Task: estimate the HSEsol result for a neutral As monovacancy (next to 3 Al, 1 As and 1 In) in InAlAs2 (Amm2) (simulation box of 48 atoms).
Answer: near-Fermi-level density of states (DOS, window half-width ≈ 0.4 eV) 0.255 states/eV per atom